{"formula": "Al(Tl) alloy at 500 K", "xc": "r2SCAN", "free energy of segregation to grain boundaries [eV]": -0.781, "segregation energy at the deepest site [eV]": -1.06, "volume added per dissolved atom [Å³]": 13.0}
{"formula": "Al(Ag) alloy at 750 K", "xc": "r2SCAN", "free energy of segregation to grain boundaries [eV]": -0.218, "segregation energy at the deepest site [eV]": -0.273, "volume added per dissolved atom [Å³]": 1.89}
{"formula": "Ag(Cd) alloy at 600 K", "xc": "r2SCAN", "free energy of segregation to grain boundaries [eV]": -0.092, "segregation energy at the deepest site [eV]": -0.148, "volume added per dissolved atom [Å³]": 2.56}
{"formula": "Cu(O) alloy at 600 K", "xc": "r2SCAN", "free energy of segregation to grain boundaries [eV]": -0.838, "segregation energy at the deepest site [eV]": -1.21, "volume added per dissolved atom [Å³]": 11.5}
{"formula": "Ag(Ge) alloy at 750 K", "xc": "r2SCAN", "free energy of segregation to grain boundaries [eV]": -0.226, "segregation energy at the deepest site [eV]": -0.431, "volume added per dissolved atom [Å³]": 0.09}
{"formula": "O in Ag at 650 K", "xc": "r2SCAN", "free energy of segregation to grain boundaries [eV]": -0.361, "segregation energy at the deepest site [eV]": -0.703, "volume added per dissolved atom [Å³]": 13.2}
{"formula": "Ag(B) alloy at 450 K", "xc": "r2SCAN", "free energy of segregation to grain boundaries [eV]": -0.416, "segregation energy at the deepest site [eV]": -0.742, "volume added per dissolved atom [Å³]": 11.0}
{"formula": "solid solution of boron in copper at a temperature of 600 K", "xc": "r2SCAN", "free energy of segregation to grain boundaries [eV]": -1.45, "segregation energy at the deepest site [eV]": -1.69, "volume added per dissolved atom [Å³]": 10.3}
{"formula": "Ni in Cu at 900 K", "xc": "r2SCAN", "free energy of segregation to grain boundaries [eV]": -0.070, "segregation energy at the deepest site [eV]": -0.027, "volume added per dissolved atom [Å³]": -1.34}
{"formula": "Ag(I) alloy at 500 K", "xc": "r2SCAN", "free energy of segregation to grain boundaries [eV]": -0.677, "segregation energy at the deepest site [eV]": -0.850, "volume added per dissolved atom [Å³]": 17.1}
{"formula": "Ag(Pd) alloy at 700 K", "xc": "r2SCAN", "free energy of segregation to grain boundaries [eV]": -0.026, "segregation energy at the deepest site [eV]": -0.025, "volume added per dissolved atom [Å³]": -3.04}
{"formula": "Cu(P) alloy at 900 K", "xc": "r2SCAN", "free energy of segregation to grain boundaries [eV]": -0.818, "segregation energy at the deepest site [eV]": -1.05, "volume added per dissolved atom [Å³]": 1.30}
{"formula": "Ni(Ba) alloy at 600 K", "xc": "r2SCAN", "free energy of segregation to grain boundaries [eV]": -2.86, "segregation energy at the deepest site [eV]": -3.23, "volume added per dissolved atom [Å³]": 17.8}
{"formula": "Pt in Cu at 450 K", "xc": "r2SCAN", "free energy of segregation to grain boundaries [eV]": -0.181, "segregation energy at the deepest site [eV]": -0.396, "volume added per dissolved atom [Å³]": 4.86}
{"formula": "Al(Mn) alloy at 700 K", "xc": "r2SCAN", "free energy of segregation to grain boundaries [eV]": -0.090, "segregation energy at the deepest site [eV]": -0.162, "volume added per dissolved atom [Å³]": -4.15}
{"formula": "Y in Cu at 600 K", "xc": "r2SCAN", "free energy of segregation to grain boundaries [eV]": -1.43, "segregation energy at the deepest site [eV]": -1.65, "volume added per dissolved atom [Å³]": 16.6}
{"formula": "Ti in Cu at 750 K", "xc": "r2SCAN", "free energy of segregation to grain boundaries [eV]": -0.410, "segregation energy at the deepest site [eV]": -0.527, "volume added per dissolved atom [Å³]": 5.16}
{"formula": "Ni(N) alloy at 600 K", "xc": "r2SCAN", "free energy of segregation to grain boundaries [eV]": -0.723, "segregation energy at the deepest site [eV]": -1.01, "volume added per dissolved atom [Å³]": 7.55}
{"formula": "Cu(Pd) alloy at 500 K", "xc": "r2SCAN", "free energy of segregation to grain boundaries [eV]": -0.194, "segregation energy at the deepest site [eV]": -0.374, "volume added per dissolved atom [Å³]": 4.03}
{"formula": "Ni(Au) alloy at 600 K", "xc": "r2SCAN", "free energy of segregation to grain boundaries [eV]": -0.598, "segregation energy at the deepest site [eV]": -0.970, "volume added per dissolved atom [Å³]": 7.64}
{"formula": "Al(Mg) alloy at 850 K", "xc": "r2SCAN", "free energy of segregation to grain boundaries [eV]": -0.316, "segregation energy at the deepest site [eV]": -0.421, "volume added per dissolved atom [Å³]": 5.55}
{"formula": "Cu(Zn) alloy at 450 K", "xc": "r2SCAN", "free energy of segregation to grain boundaries [eV]": -0.124, "segregation energy at the deepest site [eV]": -0.183, "volume added per dissolved atom [Å³]": 1.91}
{"formula": "S in Al at 850 K", "xc": "r2SCAN", "free energy of segregation to grain boundaries [eV]": -1.03, "segregation energy at the deepest site [eV]": -1.35, "volume added per dissolved atom [Å³]": 6.94}
{"formula": "Cu(Zr) alloy at 450 K", "xc": "r2SCAN", "free energy of segregation to grain boundaries [eV]": -1.07, "segregation energy at the deepest site [eV]": -1.22, "volume added per dissolved atom [Å³]": 11.8}
{"formula": "Cl in Ag at 650 K", "xc": "r2SCAN", "free energy of segregation to grain boundaries [eV]": -0.477, "segregation energy at the deepest site [eV]": -0.677, "volume added per dissolved atom [Å³]": 6.50}
{"formula": "Cu(C) alloy at 750 K", "xc": "r2SCAN", "free energy of segregation to grain boundaries [eV]": -0.721, "segregation energy at the deepest site [eV]": -0.960, "volume added per dissolved atom [Å³]": 9.58}
{"formula": "Mn in Cu at 900 K", "xc": "r2SCAN", "free energy of segregation to grain boundaries [eV]": -0.244, "segregation energy at the deepest site [eV]": -0.346, "volume added per dissolved atom [Å³]": 3.48}
{"formula": "Ni(Tl) alloy at 600 K", "xc": "r2SCAN", "free energy of segregation to grain boundaries [eV]": -0.943, "segregation energy at the deepest site [eV]": -1.35, "volume added per dissolved atom [Å³]": 10.9}
{"formula": "Ga in Al at 500 K", "xc": "r2SCAN", "free energy of segregation to grain boundaries [eV]": -0.243, "segregation energy at the deepest site [eV]": -0.300, "volume added per dissolved atom [Å³]": 0.991}
{"formula": "Cu(Sb) alloy at 600 K", "xc": "r2SCAN", "free energy of segregation to grain boundaries [eV]": -0.717, "segregation energy at the deepest site [eV]": -1.09, "volume added per dissolved atom [Å³]": 11.6}